{"compound": "Ti4In2C (001) surface", "space_group": "I4_1/amd", "system": "12.7 Å film", "method": "HSE12s", "calculated band gap [eV]": 0.00}
{"compound": "Hf6GaBi2", "space_group": "P-62m", "method": "r²SCAN", "calculated band gap [eV]": 0.00}